First-principles data

SCAN+rVV10 predicts that La2Pt8NiPd [P6/mmm] has an electronic density of states near the Fermi level (within about 0.4 eV) of 0.678 states/eV per atom.
DFT (PBEsol) predicts that Cu2ZnSnSeTe3 [Ama2] has an electronic density of states near the Fermi level (within about 0.4 eV) of 0.167 states/eV per atom.
r2SCAN meta-GGA gives Ti12AlSi5C6 [P-62m] an electronic density of states near the Fermi level (within about 0.4 eV) of 0.365 states/eV per atom.
r2SCAN meta-GGA gives Sr<sub>2</sub>PtAuGa<sub>12</sub> [No. 139] (lattice parameters set to Sr<sub>2</sub>PtAuAl<sub>12</sub> values) an electronic density of states near the Fermi level (within about 0.4 eV) of 0.277 states/eV per atom.